First-principles data

Formula & Symmetry & System & Method & Remark & A_iso(²⁹Si) [MHz] & Anisotropic ²⁹Si hyperfine constant b (A∥ = a + 2b) [MHz] \\
\hline
diamond cubic Si & Fd-3m & interstitial Fe, charge 0, spin 1, about Td symmetry, nucleus: Si with 4 Si at 2.34 to 2.36 Å, 4.74 Å from the atom with the most spin, mean of 4 alike & r2SCAN on HSE06 geometries & the isotropic part lacks core polarization & 4.69 & -0.38 \\
4H-silicon carbide & P6₃mc & V_Si–Oᵢ, 4H polytype, charge +1, spin 1/2, on the hexagonal site of Si, about Cs symmetry, nucleus: Si with 4 C at 1.88 to 1.89 Å, 4.59 Å from the atom with the most spin & DD-PBE0 on HSE06 geometries & a lower, rearranged state exists; the isotropic part lacks core polarization & -6.12 & -1.33 \\
alpha-quartz silica & P3₂21 & P_Si–V_Si, charge 0, spin 1/2, about C1 symmetry, nucleus: Si with 4 O at 1.61 to 1.62 Å, 3.11 Å from the atom with the most spin & PBEsol on HSE06 geometries & the isotropic part lacks core polarization & 0.12 & -0.40 \\
beta-silicon nitride & - & point defect Pt_Si, charge -1, spin 1/2, about C1 symmetry, nucleus: Si with 4 N at 1.66 to 1.75 Å, 3.18 Å from the atom with the most spin, mean of 2 alike & HSE06 & the isotropic part lacks core polarization & 9.91 & -1.13 \\